First-principles data

Q: What does DFT-LDA give for perovskite SrTiO3:Zr (1 Zr_Ti per 4 f.u.) ((110) film at 0% biaxial strain, space group P1, pseudocubic axes a ≤ b, single domain at 0 K and fixed strain) (remark: the same calculation in r2SCAN+rVV10 missed its lab check; for one orientation of the dopants; seems to include a switch that may be irreversible; the cell is polar, so this may be a frozen ferroelectric's response; r2SCAN+rVV10 missed a lab check of how strain shifts anatase's soft mode; omits the quantum motion that keeps real SrTiO3 non-polar)?
A: The field-induced polarization perpendicular to the film at 1 MV/cm, for the softer field polarity is 30.73 μC cm⁻² and the stored energy density U (E = 1 MV/cm, out of plane, softer polarity) is 8.66 J/cm³.

Task: estimate the ωB97M-V//r2SCAN+rVV10 result for the reaction Mg* + 2 Cl* + H2(g) → Mg vacancy + MgHCl(g) + HCl(g) at a top Mg atom (originally bonded to 5 Cl) on (10-14) MgCl2 (1.56 nm² cell) (remark: r2SCAN+rVV10 missed its lab check on which materials etch).
Answer: overall reaction energy, normalized per atom removed 5.16 eV

Q: What does r2SCAN+rVV10 give for tetrakis(tert-butoxo)hafnium adsorbed on amorphous Al2O3 with 7.2 OH per 100 Å² of surface (2.22 nm² cell) (remark: includes a surface proton's move; one patch of a glass that a learned potential made; the slab has a lower form)?
A: The adsorption-induced change in cell dipole moment, positive with the positive end outward is 0.47 e Å, the ZPE correction to E_ads is 0.18 eV and the entropy change upon adsorption within the harmonic approximation, T = 250 °C, p = 1 bar is -328 J/(mol K).

Q: What does RPBE give for Si at the coincidence interface of Cu(111) with Si-terminated 3C-SiC(111) (one solute atom per 0.72 nm², matched at 13:9 surface cells, rotated by 13.9°, SiC strained by -1.4% and -1.4%) (remark: the same calculation in r2SCAN missed its lab check; an idealized interface, with no sites tried inside the SiC; the conductor would break within itself first; includes a transfer of charge that parted faces wouldn't have)?
A: The change in Griffith work of interfacial separation per solute atom (Rice-Wang, negative if embrittling), solute on the SiC fracture surface is -0.64 eV.

Q: What does r2SCAN meta-GGA give for an In atom (bonded to 5 O; to 4 O without the defect; 3.97 Å from the defect) at an O vacancy holding one H (charge +1; as H on metal; the missing O was bonded to 1 In and 2 Ga; nearest metals Ga at 2.1 Å, Ga at 2.5 Å, In at 3.1 Å, Ga at 3.2 Å and Ga at 3.6 Å) in amorphous In-Ga oxide (In:Ga = 2:1) (remark: such values missed their lab check, which had only other elements; a learned potential made the glass)?
A: The QCC C_Q for In-115 is -339 MHz and the asymmetry parameter of the nuclear quadrupole interaction is 0.51.

Q: What does ωB97M-V//ωB97X-D3(BJ) give for the gas-phase dissociative electron attachment e⁻ + TiCl2(NMe2)2 → TiCl2(NMe2) + NMe2⁻ (remark: not checked against measurements)?
A: The thermochemical threshold E_th(0 K) is 2.50 eV.

Task: estimate the harmonic transition-state theory on rev-vdW-DF2 result for the reaction CH3NCH* → CH3N* + CH* on Si/Ti-terminated C54-TiSi2(131) (axes a < b < c) (remark: this method missed its lab check on barriers; the surface itself rearranges).
Answer: 200 °C forward rate constant, log10(k/s⁻¹) 1.7, 300 °C forward rate constant, log10(k/s⁻¹) 3.8, 400 °C forward rate constant, log10(k/s⁻¹) 5.3 and log10 of the reverse rate constant in s⁻¹ at 300 °C, per site at unit coverages -5.1

Q: What does r2SCAN meta-GGA give for an O atom (bonded to 2 Ga and 1 Zn; to 2 Ga without the defect; 3.07 Å from the defect) at interstitial H (charge -1; as H on metal; nearest metals Zn at 1.6 Å, Ga at 2.6 Å, Zn at 2.6 Å, Zn at 3.0 Å and Ga at 3.1 Å) in amorphous gallium zinc oxide with an atomic Ga:Zn ratio of 1:1 (remark: not checked against measurements; a learned potential made the glass; usually not the lowest form at this charge; without the cell's charged background, about 0.2 eV higher per unit of positive charge; with the core hole its sign may differ)?
A: The initial-state O 1s core-level binding energy shift relative to the O average in the defect-free film is -0.31 eV and the initial-state chemical shift of the O 1s XPS binding energy from the same atom's defect-free value is 0.24 eV.